DFT results

crystal & space group & method & result & lab value \\
\hline
hexagonal NaLiTlMgSbSe₄ & P6₃mc & r²SCAN+rVV10 & magnetic moment 0.00 μB/atom & - \\
Nb₂GeC MAX phase & P6₃/mmc & r2SCAN & density 7.82 g/cm³; energy above competing phases -5 meV/atom; cohesive energy 6.69 eV/atom; states at Fermi level 0.33 per eV per atom & density 7.7 g/cm³ (theoretical density from lattice parameters) \\